First-principles data

Q: What does PBEsol+D3(BJ) give for cubic tricopper nitride (+2.25% biaxial strain in the (001) plane, other dimensions held)?
A: The computed Eg (direct) is 0.688 eV.
In the lab, Cu3N (Pm-3m) shows a smallest direct gap of 1.79 eV (direct Tauc gap, N-rich film sputtered in pure N2 at 3.5 Pa, surface oxidised, transmission).

Task: estimate the HSE06 result for Al4Cu4W3Cr in I4mm, #107.
Answer: density of states within about 0.4 eV of the Fermi energy 0.254 states/eV per atom and energy of mixing ΔE_mix (reference states: CrCuAl and WCuAl, both in space group P4/nmm) 7.509 meV/atom

Q: What does PBEsol give for Zn5Mg2Te7 in R3m, #160 (remark: without LO-TO splitting)?
A: The highest phonon wavenumber at q = 0 (without LO–TO splitting) is 292 cm⁻¹.

Q: What does SevenNet-0 (machine-learned potential) give for CoErSi in P4/nmm, #129?
A: The C44 is 22.12 GPa, the Hill-averaged Poisson ratio is 0.320, the polycrystalline P-wave velocity is 3.644 km/s, the transverse elastic wave velocity in the polycrystal is 1.874 km/s and the elastic-constant Debye temperature TD is 241.4 K.

Q: What does TM give for SrSiO3 in Pm-3m?
A: The computed Eg (direct) is 3.716 eV.

Q: What does DD-r²SCANH give for cadmium aluminum sulfide (CdAl2S4) in R-3m, #166?
A: The computed Eg is 3.14 eV.
In experiments on CdAl2S4 (tetragonal, I-4), the band gap is 4.2 eV (approximate).

Task: estimate the WC result for PdAuNi2Sn8 in I4/mmm.
Answer: computed Eg 0.00 eV

Task: estimate the SOGGA result for GaIn4As3Sb2 in R3m, #160 (+0.5% biaxial strain in the (11-20) plane).
Answer: average volume per atom 29.5 Å³ per atom